{"compound": "HfZrCN", "space_group": "R3m", "system": "+3% biaxial strain in the (0001) plane, other dimensions held", "method": "SevenNet-l3i5 (machine-learned potential)", "E_strain [meV atom⁻¹]": 36.73, "average in-plane stress (σ_xx + σ_yy)/2 (tensile > 0) [GPa]": 14.82}
{"compound": "SrAl₆HfO₁₂", "space_group": "C2", "system": "+1.5% biaxial strain in the (001) plane, other dimensions held", "method": "DFT-PBE", "E_strain [meV atom⁻¹]": 1.630, "average in-plane stress (σ_xx + σ_yy)/2 (tensile > 0) [GPa]": 1.722}
{"compound": "CdHg₅S₆", "space_group": "Pm", "system": "-2.25% biaxial strain in the (001) plane", "method": "DFT-r2SCAN", "remark": "doubtful: it includes the strain energy of another functional's geometry", "E_strain [meV atom⁻¹]": 0.242}
{"compound": "GaAl₂PAs₂", "space_group": "I4̄m2", "system": "+1% biaxial strain in the (001) plane", "method": "GFN1-xTB (tight binding)", "E_strain [meV atom⁻¹]": 1.193, "average in-plane stress (σ_xx + σ_yy)/2 (tensile > 0) [GPa]": 0.849}
{"compound": "pyrochlore lanthanum zirconium oxide", "system": "-2.4% uniaxial strain along [001]", "method": "PET-OMAD-S (machine-learned potential)", "E_strain [meV atom⁻¹]": 3.854, "applied uniaxial stress (σ > 0 for tension) [GPa]": -3.658}
{"compound": "CuAu-ordered Ga₀.₅Al₀.₅N", "system": "-3% uniaxial strain along [001], other dimensions held", "method": "DFT-r2SCAN", "E_strain [meV atom⁻¹]": 9.123, "applied uniaxial stress (σ > 0 for tension) [GPa]": -8.958}
{"compound": "Li6CdIn5", "space_group": "P3m1", "system": "-2.4% biaxial strain in the (0001) plane, other dimensions held", "method": "MACE-MPA-0 (machine-learned potential)", "E_strain [meV atom⁻¹]": 7.081, "average in-plane stress (σ_xx + σ_yy)/2 (tensile > 0) [GPa]": -2.559}
{"compound": "In₂GeSiO₇", "space_group": "Cm", "system": "+4.5% shear strain between [100] and [010]", "method": "DFT-PBEsol", "E_strain [meV atom⁻¹]": 3.929, "shear stress component [GPa]": 2.243}
{"compound": "ordered Mg₀.₂Zn₀.₈O", "space_group": "Cm", "system": "+0.5% biaxial strain in the (100) plane", "method": "PET-OMAD-S (machine-learned potential)", "E_strain [meV atom⁻¹]": 0.373, "average in-plane stress (σ_xx + σ_yy)/2 (tensile > 0) [GPa]": 0.966}
{"compound": "iridium(IV) oxide (IrO₂)", "system": "atomically thin sheet, +2% biaxial strain in its plane", "method": "r2SCAN+SOC", "remark": "doubtful", "E_strain [meV atom⁻¹]": 14.02}
{"compound": "Nb₂WMoS₈", "space_group": "Cm", "system": "-2.4% biaxial strain in the (100) plane", "method": "PBE+D3(BJ)", "E_strain [meV atom⁻¹]": 18.00, "average in-plane stress (σ_xx + σ_yy)/2 (tensile > 0) [GPa]": -6.760}
{"compound": "titanium orthosilicate (TiSiO₄)", "space_group": "Cmmm", "system": "-2.25% biaxial strain in the (010) plane", "method": "DFT-PBEsol", "E_strain [meV atom⁻¹]": 24.49, "average in-plane stress (σ_xx + σ_yy)/2 (tensile > 0) [GPa]": -19.52}